{"formula": "Sr2RuO5", "sg": "Pnma", "xc": "r²SCAN shifted to the HSE06 gap", "refractive index n (λ → ∞)": 2.66, "ε_inf": 7.05, "optical constant n at 589 nm": 1.87, "optical birefringence (λ → ∞)": 0.241, "Δn(589 nm)": 1.123, "lowest photon energy with direct absorption coefficient α_dir ≥ 1 μm⁻¹ [eV]": 1.54}
{"formula": "C6H4Cl2CuN2S", "sg": "P21/m", "xc": "r²SCAN+rVV10 shifted to the HSE06 gap", "refractive index n (λ → ∞)": 2.00, "ε_inf": 4.00, "optical constant n at 589 nm": 2.10, "optical birefringence (λ → ∞)": 0.437, "Δn(589 nm)": 0.505, "lowest photon energy with direct absorption coefficient α_dir ≥ 1 μm⁻¹ [eV]": 2.73}
{"formula": "C14H26CoO20S2", "sg": "P-1", "xc": "r²SCAN+U+rVV10 shifted to the HSE06 gap", "refractive index n (λ → ∞)": 1.68, "ε_inf": 2.82, "optical constant n at 589 nm": 1.72, "optical birefringence (λ → ∞)": 0.264, "Δn(589 nm)": 0.302, "Abbe value": 24}
{"formula": "C12H12Cl6Cu2Zr", "sg": "P21/m", "xc": "r²SCAN+rVV10 shifted to the HSE06 gap", "refractive index n (λ → ∞)": 1.90, "ε_inf": 3.60, "optical constant n at 589 nm": 1.98, "optical birefringence (λ → ∞)": 0.061, "Δn(589 nm)": 0.103, "Abbe value": 13}